Within r2SCAN+rVV10, rhombohedral BeGaAsTe (R3m, #160) is found to have a shear modulus G of 44 GPa and a Young modulus of 109 GPa.
monoclinic Pd4B (C2/c, #15) was studied in DFT (r2SCAN), where its shear modulus G equals 38 GPa and its Young modulus equals 106 GPa.
Within DFT (r2SCAN), tetragonal Sr2Ho3Ir4Ge10 (P4/mbm, #127) is found to have a shear modulus G of 59 GPa and a Young modulus of 150 GPa.
trigonal TlBa6Ru2Nb3O18 (P-3m1, #164) was studied in r2SCAN+rVV10, where its shear modulus G equals 48 GPa and its Young modulus equals 122 GPa.
Within r2SCAN+U, LaMn3Fe4O12 (Im-3) is found to have a shear modulus G of 101 GPa and a Young modulus of 260 GPa.
Within DFT (r2SCAN), monoclinic Mg2TaN3 (C2/c, #15) is found to have a shear modulus G of 79 GPa and a Young modulus of 204 GPa.
Within DFT (r2SCAN), cubic WSi (P2_13, #198) is found to have a shear modulus G of 141 GPa and a Young modulus of 356 GPa.
Within DFT (r2SCAN), hexagonal Y5Sn4 (P6_3/mcm, #193) is found to have a shear modulus G of 38 GPa and a Young modulus of 95 GPa.